DFT results

α-cristobalite SiO2(101) with a single-silanol density of 4.9 nm⁻², band of the O-H stretch of OH bonded to C and Hf (one mode per cell) at the reacting site after the step O-HfCl3* + glycol → O-HfCl2(OCH2CH2OH)* + HCl (earlier: HfCl4 binds at O-H and loses Cl as HCl), 1.6 nm² per periodic cell
functional: r²SCAN+rVV10
remark: the product may have lower forms
mean length of the stretching bonds: 0.964 Å
Cartesian force constant between the bond's two atoms (along the bond): 48.6 eV/Å²